Simulation summary

| compound | system | functional | remark | result |
|---|---|---|---|---|
| amorphous In-Ga-Zn-O (In:Ga:Zn = 2:1:1) | Ga atom (bonded to 4 O; to 5 O without the defect; 2.27 Å from the defect) at an O vacancy (charge +2; the missing O was bonded to 1 In, 2 Ga and 1 Zn; nearest metals Ga at 2.1 Å, Ga at 2.3 Å, In at 2.7 Å, Ga at 3.0 Å and Zn at 3.0 Å) | DFT-r2SCAN | not checked against measurements; a learned potential made the glass; includes a lasting rearrangement of the glass; without the cell's charged background, about 0.2 eV higher per unit of positive charge; with the core hole its sign may differ | Ga 1s binding energy shift in the initial-state approximation, relative to the Ga mean in the pristine film 0.34 eV; Ga 1s BE shift (initial state only, same atom, defective minus pristine) 0.18 eV |
| α-cristobalite SiO2(101) with a single-silanol density of 4.9 nm⁻² | band of the Si-O stretch of O bonded to Hf and Si (mixed with the Hf-O stretch of O bonded to Hf and Si; one mode per cell) at the reacting site before the step Hf-O-H* + SiMe3(NMe2) → Hf-O-SiMe3* + HNMe2 (earlier: HfCl4 binds at O-H and loses Cl as HCl, then H2O replaces the grafted group's Cl with OH, releasing HCl (three times)), 1.6 nm² supercell | DFT-PBEsol | - | average length of the bonds undergoing the stretching vibration 1.619 Å |